Computed values

GGA-PBEsol predicts that the (100) surface of Sc2V3O8 (C2/m) (9.9 Å film) has a VBM depth below vacuum of 1.19 eV.